Calculated properties

r²SCAN predicts that Rh2MnSe4 (C2/m) has a mean distance from the Mn site to its 8 nearest neighbours of 2.723 Å.